DFT results

| Crystal | Symmetry | Case | Functional | Remark | Defect concentration for a 10% reduction in lattice thermal conductivity at 300 K [cm^-3] | Defect concentration for a 50% reduction in lattice thermal conductivity at 300 K [cm^-3] |
|---|---|---|---|---|---|---|
| 3C-SiC | F-43m, No. 216 | Mg_C defect, off-site Mg (Mg_i-vacancy-like), q = +1, total spin moment 1 μ_B, carrier scattering not included | r2SCAN + T-matrix and Boltzmann transport | this method missed its lab check on dopants that give free carriers; the defect's scattering is probably a little low; leaves out scattering by the defect's spin or reorientation; may not be converged in the phonon mesh; rough, as its electronic state depends on the k-points | 1.5e+18 | 2.5e+19 |